Computed values

* LaCu<sub>2</sub>Sn<sub>3</sub> (#191): HSE (remark: doubtful) density of states within about 0.2 eV of the Fermi level 0.380 states/eV per atom
* CaHfIr2Al (I-4m2): HSE density of states within about 0.2 eV of the Fermi level 0.372 states/eV per atom
* TiNiAgAl (#216), at 8 gigapascals: GGA-PBEsol density of states within about 0.2 eV of the Fermi level 0.530 states/eV per atom, mean Fermi velocity 3.338 10⁵ m/s
* Au<sub>2</sub>PtZn<sub>4</sub> (#166): MS-B86bl density of states within about 0.2 eV of the Fermi level 0.217 states/eV per atom